Calculated properties

Formula, Symmetry, Theory, Result
RuRhGaSn, F-43m, r²SCAN, Fermi-level DOS including spin-orbit effects 0.37 per eV per atom
SrAuZn11, C2/m, r²SCAN, Fermi-level DOS including spin-orbit effects 0.33 per eV per atom
La8Si5Sb, I-4, r²SCAN, Fermi-level DOS including spin-orbit effects 0.71 per eV per atom
HfTiAgAu, P4mm, r²SCAN, Fermi-level DOS including spin-orbit effects 0.54 per eV per atom
HfZrGeC, P-6m2, r²SCAN, Fermi-level DOS including spin-orbit effects 0.35 per eV per atom
MgIrGa4, C2/m, r²SCAN, Fermi-level DOS including spin-orbit effects 0.24 per eV per atom
IrInSn, F-43m, r²SCAN, Fermi-level DOS including spin-orbit effects 0.51 per eV per atom
La5Pt2Bi, I4/mcm, r²SCAN, Fermi-level DOS including spin-orbit effects 0.86 per eV per atom
Hf3C2O, C2/m, r²SCAN, Fermi-level DOS including spin-orbit effects 0.24 per eV per atom; atomization energy per atom with SOC 7.69 eV/atom
Rb3ThPu2S6, C2/m, r²SCAN+rVV10, Fermi-level DOS including spin-orbit effects 0.63 per eV per atom
K3Ce3HgSe8, C2/m, r²SCAN+rVV10, Fermi-level DOS including spin-orbit effects 0.74 per eV per atom
BaRhSn3, I4mm, r²SCAN, Fermi-level DOS including spin-orbit effects 0.38 per eV per atom